We ran HSE06 on r2SCAN geometries on an O atom (neighbours Zn at 1.89 Å (which has 3 O), Zn at 1.89 Å (4 O), In at 2.11 Å (4 O); 4.36 Å from the defect) at an O vacancy holding one H (charge 0; as H on metal; the missing O was bonded to 3 In; nearest metals In at 2.2 Å, In at 2.3 Å, In at 2.4 Å, Zn at 3.2 Å and In at 3.7 Å) in InGaZnO4 in a low-density amorphous state at 4.75 g/cm³ (remark: a learned potential made the glass; it may ionize in a larger cell; this form is never the stable one in HSE06) and found that its net s spin on the atom (in its PAW sphere) is 0.004 electrons and its net p spin on the atom (in its PAW sphere) is 0.035 electrons.

When an In atom (neighbours O at 2.04, 2.12, 2.15, 2.16, 2.21 and 2.61 Å; nearest metal Ga at 3.03 Å; 4.93 Å from the defect) at an O vacancy holding one H (charge 0; as H on metal; the missing O was bonded to 2 Ga and 1 Zn; nearest metals Zn at 1.7 Å, Ga at 1.9 Å, Ga at 1.9 Å, Ga at 3.1 Å and Zn at 3.3 Å) in amorphous mixed oxide of indium, gallium and zinc in the atomic proportions 1:2:1 is calculated with HSE06 on r2SCAN geometries (remark: a learned potential made the glass; it may ionize in a larger cell; this form is never the stable one in HSE06), the net s spin on the atom (in its PAW sphere) is 0.008 electrons, the net p spin on the atom (in its PAW sphere) is 0.003 electrons and the net d spin on the atom (in its PAW sphere) is 0.001 electrons.